When the V_Ga (q = 0) defect in ScGaN2 (C2/m) (32 atoms per supercell) is calculated with r2SCAN, the mean outward shift of the defect site's first shell of neighbours is 0.175 Å and the largest shift of a host atom is 0.251 Å.
When Mg2Y3In (P-3m1) is calculated with PBEsol (remark: without LO-TO splitting), the highest zone-center phonon frequency is 231 cm⁻¹.
We ran SevenNet-0+D3(BJ) (machine-learned potential) on YSeS (P1) and found that its volume is 24.3 Å³ per atom.
We ran PBEsol on a (110)-cut slab of RuIr8 (approximately 12 Å thick, {100} in cubic notation, with nickel replacing the outermost iridium) and found that its work function is 4.81 eV.